DFT results

GGA-PBEsol predicts that CdHg2Se3 [C2, #5] has a unit-cell parameter a of 7.262 angstrom, a lattice parameter b of 4.300 angstrom and a length of lattice vector c of 9.741 angstrom. DFT-LDA gives the Fe2Ni3 (001) surface [Immm, #71] (19.0 Å thick film) a work function φ of 4.3 eV. GGA-PBEsol predicts that L10 NiFe [P4/mmm, #123] has an electronic DOS in a window of about ±0.2 eV centered on the Fermi energy of 0.642 states/eV per atom, an average Fermi velocity of 4.631 10⁵ m/s, a spin polarisation near the Fermi level of -42.61 % and a largest atomic spin magnetic moment of 2.646 μB. In the lab, Fe0.5Ni0.5 (alloy, Fm-3m) shows an ordered moment of 2.54 μB (single crystal, for Fe, 300 K, disordered, neutron scattering). PET-OMat-S (machine-learned potential) gives SnGeSSe [Pmc2_1, #26] (remark: without LO-TO splitting) a highest phonon wavenumber at q = 0 (without LO–TO splitting) of 285 1/cm. GGA-PBEsol predicts that the K4SeTe (11-20) surface [R-3m, #166] (11.1 Å thick film) has a surface energy γ of 0.2 J m-2. GGA-PBEsol gives Cd5In3 [P3m1, #156] an electronic DOS in a window of about ±0.4 eV centered on the Fermi energy of 0.386 states/eV per atom. SevenNet-l3i5 (machine-learned potential) gives LaYScAlO6 [I-4] a ΔHf of -3.3 eV per atom. GGA-PBE gives a neutral Ga-on-In antisite (site 1 of 2) in InGaAl2N4 [Cm] (32-atom cell, from the pure elements) (remark: doubtful: it includes the strain energy of another functional's geometry) a defect formation energy of -1.6 eV. GGA-PBE gives the Mg6SiGe2 (001) surface [Immm, #71] (6.7 Å thick film) (remark: doubtful: it includes the strain energy of another functional's geometry) a surface energy γ of 0.9 J m-2. PET-MAD-S 1.6 (machine-learned potential) predicts that GaAl2As2P [P3m1] has a mean atomic volume of 22 Å^3/atom. r²SCAN predicts that Rh [Fm-3m] has an electronic DOS in a window of about ±0.4 eV centered on the Fermi energy of 1.323 states/eV per atom. GGA-PBE gives Pt4Bi3Sb5 [R3, #146] an electronic DOS in a window of about ±0.4 eV centered on the Fermi energy of 0.290 states/eV per atom and an excess enthalpy over a mechanical mixture of Pa-3 PtBi2 and Pa-3 PtSb2 of 9.960 meV/atom. GGA-PBEsol gives a neutral W vacancy (next to 4 Mo and 4 W) in W3Mo2 [I4/mmm] (25-atom cell, W-rich) a defect formation energy of 3.2 eV. r²SCAN predicts that the (010) surface of TlTaS3 [Pnma] (5.2 Å film) has a surface energy γ of 0.4 J m-2. r2SCAN+D3(BJ) predicts that a freestanding sheet of W2MoReS8 [Pm, #6] (2 monolayers) has a cleavage energy of 0.5 J m-2. GGA-PBEsol gives TaMoCo4 [F-43m, #216] an electronic DOS in a window of about ±0.4 eV centered on the Fermi energy of 1.621 states/eV per atom.